Computed values

nickel disilicide (Fm-3m), Be_{Si} by RPBE on r²SCAN geometries (remark: not checked against measurements) => heat of solution of beryllium (references: bulk Be and bulk Si) -0.44 eV
reaction Sc(Me-amd)Cp2* → Sc(CH3NC(CH3)NCH2)Cp2* + H* on Al/Sc-terminated Al3Sc(111) precovered with 6.9 H per nm², 2.03 nm² cell, Me-amd: N,N'-dimethylacetamidinate by RPBE//rev-vdW-DF2 (remark: the search may have missed a lower arrangement of the layer) => transition-state energy relative to the gas-phase reactant 1.78 eV, ΔETS relative to the clean surface (gas-phase reference for both) 0.38 eV
T-phase (P42/nmc) Hf0.5Zr0.5O2 (112) film with 8 layers of metal ions and vacuum on both sides, Miller indices referred to a 3.6 × 3.6 × 5.2 Å cell, alternating Hf and Zr planes, 3 HCl adsorbed per 37 Å² cell on each surface by r²SCAN+rVV10 (remark: the same calculation in HSE06 missed its lab check; it may have no barrier to the lower form; sensitive to the arrangement of H; only metastable; the k-mesh can miss a band edge) => ionisation potential from the bulk valence band maximum at the higher-vacuum-level face 9.03 eV, bulk-referenced ionization potential on the side with the lower vacuum level 8.88 eV
aqueous cleavage of the Si-O bond of Si(OH)2-O in the ring Si(OH)2O(SiH2O)4 (a cluster model of SiO2) by two HF, extra explicit H2O: 3, etchant: 1 mol/L, preassociated, mechanism: associative by PBE0-D3(BJ)/SMD//B3LYP-D4 (remark: this method missed its lab check) => largest free energy barrier at 25 °C measured from the reactants or any preceding minimum 54.0 kJ/mol, common logarithm of the transition-state theory (TST) rate per bond per second with 1 molar pre-associated etchant at 25 °C 3.3
bare W(110) surface, surface W atom (bonded to 10 W, and to S of the adsorbate; level with the adsorbate-free surface's top heavy atom; one of 4 alike) beside reacted COS (split into CO (on W) and S (on W)), adsorbed at a surface density of 0.88 × 10¹⁴ per cm² by r²SCAN on r²SCAN+rVV10 geometries (remark: other products may be lower) => initial-state Bader charge of W (no core hole) 0.17 e, Bader charge on W in the core-hole state, including the charge of the hole -0.42 e, peak-to-peak variation of the initial-state tungsten 4f7/2 shift among like atoms 0.23 eV
the reaction CH3CH(CH3)OH* → CH3CH(CH3)O* + H* on Mo(110) precovered with 10.7 O per nm², 1.12 nm² cell by optB88-vdW//rev-vdW-DF2 (remark: the same calculation in rev-vdW-DF2 missed its lab check on clean surfaces' barriers; the layer has a lower arrangement that the search missed) => activation energy from the adsorbed reactant 0.78 eV, ΔETS relative to the clean surface (gas-phase reference for both) 0.10 eV
wurtzite ZnO doped with Sn (2.08% of cation sites), charge-compensated by cation vacancies (2.08% of cation sites), unstressed single-domain crystal, disorder represented by a single Zn46SnO48 quasirandom cell by PBEsol (remark: not checked against measurements; the gap is narrow, which makes responses unsure) => e33 1.37 C/m2, e31 -0.53 C/m2, e15 -0.46 C/m2, piezoelectric stress constant e31,f of a clamped thin film -1.25 C/m2
wurtzite GaN (P63mc), Ca on Ga's site next to Sn on Ga's site, charge +1, spin 1/2, about C1 symmetry, nucleus: Ga with 4 N at 1.92 to 1.96 Å, 1.96 Å from the atom with the most spin by PBEsol on HSE06 geometries => ⁶⁹Ga nuclear quadrupole coupling eQV_zz/h 14.3 MHz, spin-up minus spin-down electron count in the atom's Voronoi cell -0.002 electrons
α-alumina, F_{O}–C_{Al} pair, charge +1, spin 1/2, about C1 symmetry, nucleus: F with 3 Al at 1.85 to 2.11 Å, part of the defect, 2.97 Å from the atom with the most spin by HSE06 (remark: in a test radical the isotropic part was over 25% off the all-electron value) => principal value of A(¹⁹F) with the smallest magnitude 8.79 MHz, principal value of A(¹⁹F) with the second-largest magnitude 9.77 MHz, ¹⁹F principal hyperfine coupling constant (largest in magnitude) 15.7 MHz, core spin-polarization component of the ¹⁹F isotropic HFCC -0.01 MHz
Cu3Al (Pmmn), unsupported (010) film with a thickness of 0.39 nm, made, with a the shorter of a and b, 3 atomic layers, both terminations Al/Cu by PBEsol on rescaled r²SCAN geometries (remark: not checked against measurements) => excess energy with respect to bulk at 0 K with metallic aluminum as the reference for surplus atoms 0.619 eV per atom, surface energy per nominal area at 0 K (excess atoms referenced to Al metal) 1.60 J/m^2
amorphous In-Ga-Zn oxide (In:Ga:Zn = 1:2:1), Ga atom (bonded to 5 O; 3.85 Å from the defect) at interstitial H (charge -1; as H on metal; nearest metals Ga at 1.6 Å, Zn at 2.1 Å, In at 2.8 Å, Zn at 3.0 Å and Zn at 3.2 Å) by HSE06 on r²SCAN geometries (remark: such values missed their lab check; a learned potential made the glass; usually not the lowest form at this charge) => ⁷¹Ga quadrupole coupling constant (C_Q) -24.3 MHz
individual H atom on a suspended single-layer h-BN membrane with an isolated boron monovacancy by RPBE-D3(0) on r²SCAN+rVV10 geometries (remark: r2SCAN+rVV10 missed the one such barrier measured; the top is no saddle, but the path's highest minimum; partly strain, at r2SCAN+rVV10's lattice constant) => transition-state energy for permeation relative to the free atom -4.90 eV, transition-state energy for passing through the sheet, relative to ½ H2 -2.62 eV, transition-state energy for passing through, relative to an adatom on the pristine sheet -4.85 eV